formula  space group  system  method  remark  result
YAuGa  P63/mmc, hexagonal  -  BEEF-vdW  without LO-TO splitting  ω_max(Γ) 196 cm-1
Ag2In2TeSe3  C2, monoclinic  -  PBEsol  without LO-TO splitting  ω_max(Γ) 200 cm-1
Tl2GeClBr3  Immm, orthorhombic  -  BEEF-vdW  -  heat of formation -0.97 eV per atom
K4Ca2Cd2BiSb3  Fmm2, orthorhombic  -  PBEsol  -  cell volume per atom 34.0 Å³ per atom
ZrFeRhGa  F-43m, cubic  +0.75% biaxial strain parallel to (001)  MACE-MPA-0 (machine-learned potential)  without LO-TO splitting  ω_max(Γ) 199 cm-1
Li2InBS4  I-4, tetragonal  -  LDA  doubtful  hole effective mass m_h* harmonically averaged over directions 1.139 m₀
WIr4Al3  P4/mmm, tetragonal  keeping the WCu4Al3 lattice  r2SCAN+SOC  -  calculated band-gap energy 0.00 eV
InGaSc4N6  Cm, monoclinic  -  PET-OMat-S (machine-learned potential)  -  bulk modulus B 137 GPa